DFT results

With r2SCAN shifted to the HSE06 gap, we obtain for AlHO4Sr3 (I4/mcm) a refractive index at long wavelengths of 1.81, an electronic permittivity of 3.29, a refractive index at 589 nm of 1.84, a birefringence at long wavelengths of 0.005, a birefringence at 589 nm of 0.005 and a Abbe number of 44. Calculations on AlInSe2 (I4/mcm) with r2SCAN+rVV10 yield a unscreened plasma energy of free electrons of 1.55 eV, a least unscreened plasma energy over polarisations of 1.02 eV, a lowest plasmon of 15.65 eV, a sunlight absorbed by an opaque piece of 70 %, a daylight through a 10 nm film of 66 % and a width of hyperbolic range of 0.00 eV. Calculations on PtRh2Te2 (Ibam) with r²SCAN yield an elastic constant (C11) of 217 GPa, an elastic constant (C12) of 106 GPa, an elastic constant (C13) of 98.9 GPa, an elastic constant (C22) of 216 GPa, an elastic constant (C23) of 93.1 GPa and an elastic constant (C33) of 285 GPa. Calculations on ClLuO4W (P-1) with r2SCAN shifted to the HSE06 gap yield a refractive index at 589 nm (at 47° from b) of 1.91, a refractive index at 589 nm (at 27° from c) of 1.97 and a refractive index at 589 nm (at 48° from b) of 1.98. With r2SCAN+rVV10, we obtain for AsTe3 (Cmmm) an elastic constant (C44) of 30.6 GPa, an elastic constant (C55) of 4.8 GPa and an elastic constant (C66) of 8.5 GPa. With HSE, we obtain for Br3CoCs (C2/m) a theoretical least direct gap of 3.95 eV. With r²SCAN, we obtain for As2IrNiSr (I-4m2) a width of hyperbolic range of 0.00 eV and a mean interband ε2 from 800 to 2500 nm of 23. With r2SCAN+rVV10, we obtain for Cl8Na2PbTc (P2/m) a field gradient Vzz (Na) of 0.63 ×10²¹ V/m², a field gradient's asymmetry (Na) of 0.07, a quadrupole coupling size (Na) of 1.58 MHz, a highest NQR line (Na) of 0.790 MHz, a field gradient Vzz (Pb) of -37.0 ×10²¹ V/m² and a field gradient's asymmetry (Pb) of 0.60.